DFT results

Task: estimate the r²SCAN result for lithium hexahydroxostannate (P2<sub>1</sub>/c).
Answer: mean Bader basin volume (Li) 3.1 Å³, mean Bader basin volume (Sn) 10.0 Å³, mean Bader basin volume (O) 16.5 Å³ and mean Bader basin volume (H) 1.9 Å³